DFT results

Formula; Theory; As-O distance to the leaving ligand in the reactant [Å]; Total Wiberg-Mayer bond order to the leaving ligand; Relaxed force constant of the bond that breaks [N/m]; Bader charge on the leaving ligand in the reactant [e]; Electronic dissociation energy to unrelaxed fragments [kJ/mol]
the gas-phase reaction As(OH)2 → As(OH) + OH; PBE0-D3(BJ); 1.795; 0.90; 350; -0.60; 351